First-principles data

A free-standing 2D crystal of BiSbSe<sub>2</sub>Te (two monolayers in the same orientation, selenium above tellurium) was studied in HSEsol (remark: doubtful), where its VBM depth below vacuum equals 5.64 eV.
Within MEAM (force field), MnCo2Ni [P3m1] is found to have an elastic modulus C<sub>44</sub> of 66.72 GPa, a highest zone-center phonon frequency of the computed cell of 276.3 1/cm, a ν<sub>H</sub> of 0.319, an isotropic aggregate V<sub>P</sub> of 5.806 km/s, a v<sub>t</sub> (polycrystal) of 2.995 km/s and a Debye temperature from elastic constants of 444.9 K.
Within PBE+D3(BJ), a free-standing 2D crystal of Sb<sub>2</sub>Se<sub>3</sub> (bilayer, parallel stacking, Se above subsurface Se) is found to have a lattice parameter along the a axis of 4.013 Å, a mean distance to the closest neighbouring atom of 2.833 Å, a geometric thickness (center to center of the outermost atoms) of 16.28 Å and a distance between the centres of the two layers of 9.406 Å.
trigonal ZrSSe [P3m1] was studied in PET-MAD-S 1.6+D3(BJ) (machine-learned potential), where its shear modulus (VRH average) equals 22.43 GPa, its VRH Young's modulus equals 55.33 GPa, its elastic modulus C<sub>11</sub> equals 127.6 GPa, its elastic modulus C<sub>12</sub> equals 24.29 GPa, its elastic modulus C<sub>13</sub> equals 9.24 GPa and its elastic modulus C<sub>33</sub> equals 34.36 GPa.
Within rSCAN, tetragonal PtPdSi [I-4m2] is found to have a calculated band gap of 0.00 eV.
Within PET-OMat-S (machine-learned potential), CsSnClI2 [P4/mmm] is found to have a shear modulus (VRH average) of 8.13 GPa, a VRH Young's modulus of 21.17 GPa, an elastic modulus C<sub>11</sub> of 39.24 GPa, an elastic modulus C<sub>12</sub> of 5.63 GPa, an elastic modulus C<sub>13</sub> of 7.17 GPa and an elastic modulus C<sub>33</sub> of 42.81 GPa.
Within LDA, orthorhombic LaYRh<sub>2</sub>As<sub>2</sub> [Imm2] (superlattice period 1 + 1) is found to have a calculated band gap of 0.00 eV.
Within r²SCAN, Zr<sub>2</sub>CSe MAX phase is found to have a DOS within ~0.4 eV of E<sub>F</sub> of 0.231 states/eV per atom.
A sheet of GaS was studied in MS2, where its VBM depth below vacuum equals 6.51 eV.
Within LDA, a free-standing 2D crystal of NbS<sub>2</sub> (parallel-stacked bilayer with S in the hollow position) is found to have a work function of 6.37 eV.
Within LDA, monoclinic Co<sub>4</sub>AgAuZn<sub>2</sub> [P2<sub>1</sub>/m] (superlattice period 2 + 2) is found to have a ΔH<sub>f</sub> of 0.19 eV per atom.
Within PET-OMat-S+D3(BJ) (machine-learned potential), a free-standing 2D crystal of SnZnTe<sub>2</sub> is found to have a ΔH<sub>f</sub> of -0.11 eV per atom.
A free-standing 2D crystal of Bi<sub>2</sub>SeTe<sub>2</sub> (two monolayers in the same orientation, tellurium above bismuth) was studied in PBE+D3(BJ), where its conduction band minimum below the vacuum level equals 4.48 eV.
rhombohedral In<sub>2</sub>B<sub>2</sub>N<sub>2</sub>SbAs [R3m] (superlattice period 2 + 2) was studied in PBE+D3(BJ) (remark: doubtful: it includes the strain energy of another functional's geometry), where its ΔH<sub>f</sub> equals 0.02 eV per atom.
tetragonal BaSrAl<sub>8</sub> [P4/nmm] (superlattice period 2 + 2) was studied in PET-OMAD-S (machine-learned potential), where its V/N equals 22.3 Å³/atom.
Within GW (G0W0@PBEsol), tetragonal HfTiO<sub>4</sub> [I-4m2] (superlattice period 1 + 1) is found to have a calculated band gap of 4.20 eV. Experimentally, HfTiO4 (orthorhombic, Pbcn) has an optical gap of 3.42 eV (film, as deposited, indirect allowed transition, XPS Hf:Ti 0.48:0.52, optical absorption).
In2AlGaSb2As2 [Pm] (1 + 1 superlattice) was studied in PET-OMAD-S (machine-learned potential), where its shear modulus (VRH average) equals 25.06 GPa and its VRH Young's modulus equals 64.66 GPa.
Within LDA, a free-standing 2D crystal of Sb<sub>2</sub>Se<sub>2</sub>Te is found to have a calculated band gap of 0.68 eV.
CuAu-ordered Ga<sub>2</sub>PAs was studied in PBEsol+D3(BJ) (remark: doubtful), where its conduction-band effective mass equals 0.09 m_0.
TaNbC [P3m1] was studied in PET-OMat-S (machine-learned potential), where its elastic modulus C<sub>44</sub> equals 77.16 GPa, its ν<sub>H</sub> equals 0.301, its isotropic aggregate V<sub>P</sub> equals 5.623 km/s, its v<sub>t</sub> (polycrystal) equals 2.998 km/s and its Debye temperature from elastic constants equals 412.5 K.
Within PBE, monoclinic Pt<sub>2</sub>NiPdGe<sub>4</sub> [Pm] (superlattice period 2 + 2) is found to have a V/N of 16.0 Å³/atom.
Within LDA, a free-standing 2D crystal of GeBrI (bilayer, one layer rotated by 180°, I directly above Br) is found to have a calculated lowest direct bandgap of 2.125 eV.
Within LDA, a free-standing 2D crystal of MoSe<sub>2</sub> (double layer, interlayer rotation 180°, Se–Se eclipsed across the interface) is found to have a VBM depth below vacuum of 5.57 eV.
A free-standing 2D crystal of In<sub>2</sub>SeS (two monolayers in the same orientation, sulfur above selenium) was studied in PBE+D3(BJ) (remark: doubtful), where its VBM depth below vacuum equals 5.71 eV.